First-principles data

With HSE06, we obtain for Cd₃As₂O₈ (P1̄, triclinic) a theoretical bandgap energy of 3.40 eV. With PBEsol, we obtain for chalcopyrite copper gallium diselenide (pressure: 0.5 GPa) a theoretical bandgap energy of 0.17 eV. In the lab, CuGaSe2 (I-42d) at ambient pressure shows a band gap of 1.63 eV. With r²SCAN+D3(BJ), we obtain for TeSe₃O₈ (Ama2, orthorhombic) a theoretical bandgap energy of 3.59 eV. Calculations on CuNb₂S₅O (P1, triclinic) (+3% axial strain in the [010] direction) with PBEsol+U yield a theoretical bandgap energy of 0.00 eV.